1. alpha-cristobalite SiO2 (P41212): HSE06 computed bandgap energy 7.52 eV [experiment: SiO2 (hexagonal, P3121): band gap = 8.9 eV (direct)]
2. Zr2Ni3Si4 (Cmce, No. 64), (1 0 1) surface, no spin: r2SCAN surface energy 1.80 J m-2
3. Y4GeTe3 (Cmmm, No. 65), (2 0 1) surface: r2SCAN r2SCAN molecular adsorption energy of NH3 -1.03 eV
4. Ta2W2As (P4/nmm, No. 129): r2SCAN average volume per atom 16.9 Å³ per atom
5. Ag2Al2TeSe3 (C2): G₀W₀@r2SCAN computed Eg (G0W0) 2.49 eV
6. Ni5AlSi (P4/mmm, No. 123), (1 0 3) surface: r2SCAN surface energy 2.27 J m-2
7. Ti4N3 (Cmmm, No. 65), (0 1 0) surface: r2SCAN surface energy 1.86 J m-2
8. GdGaTiO5 (Pbam, No. 55): r2SCAN+U (remark: the magnetic order is undecided) maximum local moment m_max 6.89 μB, μ_0M_s 0.00 T, energy of the lowest non-ferromagnetic order relative to the ferromagnetic state -1 meV per magnetic atom